Calculated properties

formula & symmetry & system & method & remark & result \\
\hline
Zr$_{6}$PdIn & Pm$\bar{3}$ & neutral point defect Va$_{\mathrm{Pd}}$, 32-atom cell, from the pure elements & HSE & doubtful: it includes the strain energy of another functional's geometry & defect formation energy 4.4 eV \\
CuGeAsSe & R3m & neutral point defect Cu$_{\mathrm{As}}$, 28-atom cell & r²SCAN & - & mean outward shift of the defect site's first shell of neighbours -0.027 Å; largest shift of a host atom 0.295 Å \\
auricupride (AuCu$_{3}$) & - & point defect Ti$_{\mathrm{Au}}$, 1 in 8 & r²SCAN & doubtful & substitution energy 0.2 eV \\
Ti$_{2}$CuAl$_{3}$ & P6$_{3}$/mmc & - & SevenNet-0 (machine-learned potential) & - & elastic constant C44 42.44 GPa; highest zone-centre vibration of the computed cell 487.4 cm⁻¹; Poisson's ratio (Hill average) 0.321; longitudinal speed of sound in a polycrystal 6.581 km/s; transverse speed of sound in a polycrystal 3.378 km/s; elastic Debye temperature 453.1 K \\
SrAgAl3Ga3 & P4mm & - & r²SCAN+SOC & - & density of states within about 0.4 eV of the Fermi level 0.250 states/eV per atom; energy of mixing from SrAgAl6 and SrAgGa6 in the P4/mmm structure -27.08 meV/atom \\
NiB$_{4}$ & R$\bar{3}$m & (11$\bar{2}$0) slab, 10.1 Å film & vdW-DF3-opt2 & - & density of states within about 0.2 eV of the Fermi level 0.229 states/eV per atom \\
Rb$_{4}$AlIn$_{5}$ & I4mm & - & r²SCAN & - & volume 37 Å³ per atom \\
LaRuSn & C2/m & neutral point defect Va$_{\mathrm{La}}$, 36-atom cell, from the pure elements & r²SCAN & - & defect formation energy 4.4 eV \\
Nb$_{2}$PtAl$_{3}$ & P6$_{3}$/mmc & - & GGA-PBEsol & - & energy of formation -0.7 eV per atom \\
Ni$_{2}$Al$_{2}$Se$_{5}$ & P$\bar{3}$m1 & atomically thin sheet, 2 layers & SCAN+rVV10 & not the ground state; doubtful & computed band gap 0.0 eV \\
ZrSn$_{3}$S$_{7}$Se & Pm & - & MACE-MPA-0+D3(BJ) (machine-learned potential) & without LO-TO splitting & top optical phonon 316 cm⁻¹ \\
Ru4Zn2GaGe & P4/mmm & neutral Ge vacancy, 32-atom cell, from the pure elements & GGA-PBEsol & - & defect formation energy 4.3 eV \\
Li3AlGa2O6 & C2/m & neutral Al-on-Ga antisite, 36-atom cell, from the pure elements & PBEsol+D3 & doubtful: it includes the strain energy of another functional's geometry & defect formation energy -2.8 eV \\
Y5SiSe5 & P-1 & neutral Se interstitial, 33-atom cell, from the pure elements & MACE-MPA-0 (machine-learned potential) & - & defect formation energy 0.0 eV \\
Nb$_{11}$PdSe$_{16}$ & Pm & - & GGA-PBEsol & - & density of states within about 0.4 eV of the Fermi level 0.406 states/eV per atom \\
Ag3Cu7 & Pmmm & (110) surface, 4.0 Å film & WC & doubtful: it includes the strain energy of another functional's geometry & surface energy 1.5 J/m² \\
LiPrGe & P-62m & (10-10) surface, 6.2 Å film & GGA-PBEsol & doubtful: the cell may not be fully relaxed & work function 2.6 eV \\
AgIn$_{8}$ & I4/mmm & (100) slab, 9.8 Å film & GGA-PBEsol & - & density of states within about 0.2 eV of the Fermi level 0.368 states/eV per atom \\
Nb$_{5}$Cr$_{4}$Fe & P4/mmm & (110) slab, 8.6 Å film & r²SCAN & - & net moment 0.6 μB per atom \\
Cs$_{2}$GeI$_{4}$ & I4/mmm & (100) slab, 8.7 Å film & DFT-LDA & - & computed band gap 0.9 eV \\
MoCo2Al & Fm-3m & neutral Co-on-Mo antisite, 32-atom cell, from the pure elements & BEEF-vdW & - & defect formation energy -0.2 eV \\
Ba$_{2}$Ir$_{3}$O$_{8}$ & C2/m & (110) slab, 11.1 Å film & DFT-LDA & doubtful: it includes the strain energy of another functional's geometry & surface energy 1.1 J/m² \\
Ga$_{6}$PSb$_{5}$ & P3m1 & point defect Se$_{\mathrm{Sb}}$ (site 4 of 5), 1 in 15 & HSE & - & computed gap between filled and empty levels 0.000 eV \\
Sc$_{5}$ZrRh$_{4}$ & P4/mmm & (110) slab, 9.0 Å film & r²SCAN & doubtful & density of states within about 0.2 eV of the Fermi level 0.730 states/eV per atom \\
Ba2TlPCl2 & P-6m2 & (11-20) surface, 6.6 Å film & DFT-LDA & doubtful: it includes the strain energy of another functional's geometry & surface energy 0.5 J/m² \\
NaBrF2 & P63/mmc & - & revTPSS & - & computed widest gap near the Fermi level 1.835 eV; computed gap between filled and empty levels 1.835 eV \\
Be$_{2}$Sn$_{2}$P$_{3}$As & C2 & point defect Ga$_{\mathrm{Sn}}$, 1 in 8 & LAK & doubtful: it includes the strain energy of another functional's geometry & substitution energy 0.0 eV \\
HgGeSe & P3m1 & (11$\bar{2}$0) slab, 9.8 Å film & GGA-PBEsol & - & mean distance to the nearest neighbour 2.599 Å; distance between the film's outermost nuclei 7.628 Å; shortest distance between two atoms 2.466 Å \\
NbW$_{6}$Mo & P4/mmm & neutral point defect Va$_{\mathrm{Mo}}$, 32-atom cell, from the pure elements & vdW-DF-cx & doubtful: it includes the strain energy of another functional's geometry & defect formation energy 4.2 eV \\
Pb$_{2}$CdSeTe$_{2}$ & Imm2 & (010) slab, 9.3 Å film & HSE & - & computed band gap 0.9 eV \\
Ca2Pb4Te3Se3 & Pmmm & - & r²SCAN-L & doubtful: it includes the strain energy of another functional's geometry & energy of formation -1.0 eV per atom \\
enargite-type copper thiophosphate & - & point defect Bi$_{\mathrm{P}}$, 1 in 4 & r²SCAN & - & lattice constant a 7.343 Å; lattice constant b 6.382 Å; lattice constant c 6.113 Å; mean distance from the doped site to its 4 nearest neighbours 2.530 Å; change in volume per atom 4.461 % \\